{"formula": "reactant complex of the gas-phase ligand exchange InCl3 + Si(CH3)3(N(CH3)2) → In(N(CH3)2)Cl2 + SiCl(CH3)3", "case": "S = 0", "xc": "ωB97X-D3(BJ)", "In–Cl separation for the bond that undergoes scission in the reaction [Å]": 2.33, "In-Cl Mayer bond order (bond broken by the reaction)": 0.94, "Si–N separation for the bond that undergoes scission in the reaction [Å]": 1.83, "Si-N Mayer bond order (bond broken by the reaction)": 0.81, "In-N bond distance (bond that forms during the reaction) [Å]": 2.24, "In-N Mayer bond order (bond formed by the reaction)": 0.41}
{"formula": "post-reactive complex in the gas-phase reaction of InHCl2 with H2 to give InH2Cl and HCl", "case": "S = 0", "xc": "ωB97X-D3(BJ)", "In–Cl separation for the bond that undergoes scission in the reaction [Å]": 2.84, "In-Cl Mayer bond order (bond broken by the reaction)": 0.27, "interatomic distance for the H–H bond that undergoes cleavage [Å]": 3.68, "Mayer bond order of the hydrogen–hydrogen bond that breaks during the reaction": 0.00, "In-H bond distance (bond that forms during the reaction) [Å]": 1.70, "In-H Mayer bond order (bond formed by the reaction)": 0.95}